formula, symmetry, functional, volume [Å³/atom]
orthorhombic ordered Cd0.25Zn0.75Se0.25S0.75, Amm2, r2SCAN+SOC, 21.7